[r2SCAN+rVV10] AlCl3 on hydroxyl-covered monoclinic HfO2 (-111) with μ1-OH, bridging OH and H2O densities of 2.3, 2.3 and 2.3 nm⁻², respectively, intact molecule, surface coverage 0.76 nm^-2 (remark: not checked against measurements; a bond of the surface opens): adsorption energy (against half a free Al2Cl6 molecule) = -2.29 eV
[r2SCAN on r2SCAN+rVV10 geometries] bare Cu(111), surface Cu atom (bonded to 9 Cu, and to Cl and Mo of the adsorbate; 0.1 Å above the adsorbate-free surface's top heavy atom) beside the adsorbed product of the step MoOCl4 → MoOCl3* + Cl*, coverage 1.14 per nm² (remark: may be in another magnetic state; the product may have lower forms): Bader charge of Cu (ground state) = 0.10 e, Bader charge of Cu (with the core hole, counting its charge) = 0.59 e
[HSE06 on r2SCAN geometries] low-density amorphous structure of InGaZnO4 at 5.24 grams per cubic centimetre, In atom (bonded to 5 O; 3.79 Å from the defect) at interstitial H (charge -1; as a hydroxyl; nearest metals In at 2.6 Å, In at 2.6 Å, Ga at 2.7 Å, Ga at 2.8 Å and In at 2.8 Å) (remark: such values missed their lab check, which had only other elements; a learned potential made the glass; metals trap two of the electrons, and in HSE06 such forms are almost never as stable as charge +1): quadrupole coupling C_Q of ¹¹⁵In = 233 MHz
[CCSD(T)//ωB97X-D3(BJ)] gas-phase reaction e + ScCl3(PH3) → ScCl2(PH3) + Cl⁺ + 2e (remark: not checked against measurements): thermochemical threshold energy at 0 K = 18.41 eV